First-principles data

Crystal  Case  Theory  Remark  Result
gaseous SF2Br  name: bromodifluorosulfur  binary-encounter-Bethe (BEB) theory on Hartree-Fock orbitals with an ωB97M-V threshold  not checked against measurements  total electron-impact ionization cross section at 100 eV 8.01 Å²; total electron-impact ionization cross section at 200 eV 6.75 Å²; total electron-impact ionization cross section at 500 eV 4.17 Å²; total electron-impact ionization cross section at 1000 eV 2.58 Å²
bare NiAl(110)  F atom (bonded to Si, and to Al of the surface; one of 2 alike) of intact adsorbed SiF4, coverage 1.08 per nm²  r²SCAN on r²SCAN+rVV10 geometries  partly dissociated, with a bond stretched by over 18%  Bader charge of F (ground state) -0.91 e; Bader charge of F (with the core hole, counting its charge) -0.13 e; adsorbate's gain of Bader electrons with the core hole (which overstates the charge transfer) 0.48
a free-standing (011) film of 8 cation layers cut from polar orthorhombic (Pca21) Hf0.5Zr0.5O2  polar axis c, Hf and Zr in alternate planes, with 1 H2O taken up on each face per 37 Å² cell  r²SCAN on r²SCAN+rVV10 geometries  the same calculation in r2SCAN+rVV10 missed its lab check; includes the effect of the field from its faces' net charge; it may have no barrier to the lower form; rough, as the bare film leaves this phase; only metastable  energy change from the bare film (per H2O taken up, negative if favorable) -1.042 eV
non-crystalline In-Zn oxide of metal composition In:Zn = 1:1  In atom (bonded to 5 O; 2.07 Å from the defect) at an O vacancy (charge +2; the missing O was bonded to 4 In; nearest metals In at 2.1 Å, In at 2.3 Å, In at 2.6 Å, In at 2.7 Å and Zn at 3.0 Å)  r2SCAN  not checked against measurements; a learned potential made the glass; includes a lasting rearrangement of the glass; without the cell's charged background, about 0.2 eV higher per unit of positive charge; with the core hole its sign may differ  initial-state In 1s binding-energy shift (relative to its element's mean in the defect-free film) 0.77 eV; initial-state In 1s binding-energy shift (relative to the same atom without the defect) 0.11 eV
anatase TiO2 with 4 Sc for Ti and 4 Sb for Ti in 8 formula units  lowest arrangement found, stress-free, space group I-4m2, the ideal anatase cell's axes a ≤ b, single domain at 0 K and fixed strain  LDA  the same calculation in r2SCAN+rVV10 missed its lab check  permittivity between fields of ±1 MV/cm (along b) 10.7; polarization induced by 1 MV/cm (along b) 0.86 μC/cm²; energy density stored at 1 MV/cm (along b) 0.43 J/cm³
Al(001)/P4mm-PbTiO3(001)/Al(001) junction in short circuit  17 cation planes thick, ending in TiO2, fcc Al strained to fit the film, abrupt single-domain model  TASK on r²SCAN+rVV10 geometries  not checked against measurements; sensitive to the k-mesh; carriers spilled into the film in r2SCAN+rVV10, so barriers and fields reflect a pinned band edge, not the interface  out-of-plane electric field in the film (negative if it opposes the polarization) -0.4 MV/cm
amorphous InGaZnO4 (cooled at 270 K/ps)  O atom (bonded to 2 Ga and 1 Zn; 3.60 Å from the defect) at interstitial H (charge +1; as a hydroxyl; nearest metals In at 2.5 Å, Zn at 2.5 Å, Zn at 2.7 Å, Zn at 2.7 Å and In at 2.7 Å)  HSE06 on r²SCAN geometries  such values missed their lab check; a learned potential made the glass; the sign means little, as η is near 1  quadrupole coupling C_Q of ¹⁷O 4.30 MHz
wurtzite AlN with 8.33% Be and 8.33% Hf on the cation sublattice  0 GPa, Al40Be4Hf4N48 quasirandom supercell, single configuration  r2SCAN  -  longitudinal sound speed along c at open circuit 8.98 km/s
CH3N(CH3)NH adsorbed on N/Ti-terminated TiN(100)  -  rev-vdW-DF2  -  shortest bond from adsorbate N to surface Ti 2.02 Å; C-N bond length within the adsorbate 1.47 Å; N-N bond length within the adsorbate 1.44 Å
α-cristobalite SiO2 (101) with silanol number α_OH = 4.9 nm⁻² (single silanols)  Hf atom (in C2H8AlHfO3; bonded to 3 O, and to 2 O of the surface) of the adsorbed product of the step Hf-O-H* + AlMe3 → Hf-O-AlMe2* + CH4 (earlier: HfCl4 binds at O-H and loses Cl as HCl, then H2O replaces the grafted group's Cl with OH, releasing HCl (three times)), 0.61 nm⁻² coverage  r²SCAN+rVV10  the product may have lower forms  shortest bond length Hf-O 1.95 Å; longest bond length Hf-O 2.07 Å; shortest bond length Hf-O (to the surface) 1.93 Å; longest bond length Hf-O (to the surface) 2.25 Å; height above the adsorbate-free surface's top heavy atom 1.0 Å
c-silicon  zinc–germanium defect pair (Zn_{Si}–Ge_{Si}), charge q = 0, electron spin 1, symmetry ≈ Cs  PBEsol on HSE06 geometries  the ground state is unsure  net spin on all the Ge atoms 0.18 electrons; net spin on all the Si atoms 1.65 electrons; net spin on all the Zn atoms 0.17 electrons
Al-Ta co-doped m-ZrO2 (P21/c), 6.25 cat% Al and 6.25 cat% Ta  0 GPa, Zr28Al2Ta2O64 quasirandom supercell, single configuration  PBEsol  not checked against measurements  energy relative to the polar Pca21 phase -51.9 meV per formula unit